Simulation summary

* Zr3NiIr2Zn2Al (space group Amm2, #38), 193Ir Mössbauer spectroscopy: r2SCAN meta-GGA QS(Ir) 5.36 mm/s, EFG Vzz (Ir) 34.6 ×10²¹ V/m², Ir-site field-gradient asymmetry parameter 0.15
* PbTi2O6 (space group C2/m), interstitial Ti, in equilibrium with the phases into which the crystal would decompose: r2SCAN with HSE06 band edges (remark: further charges may be stable) E_f(q = +3, EF = E_VBM) -3.00 eV, E_f(q = +2, EF = E_VBM) -0.86 eV, E_f(q = +1, EF = E_VBM) 1.33 eV
* Fd-3m Gd2Ti2O7(110) on Fm-3m PbS(110): r2SCAN+rVV10 with HSE06 band edges (remark: 4f levels left out; this method missed its lab check) conduction band lineup (Gd2Ti2O7 measured from PbS) 0.29 eV
* orthorhombic potassium calcium trifluoride (space group Pnma, #62), interstitial K, optimal growth conditions for forming the defect: r2SCAN with HSE06 band edges (remark: further charges may be stable) formation energy for EF in the middle of the band gap -1.02 eV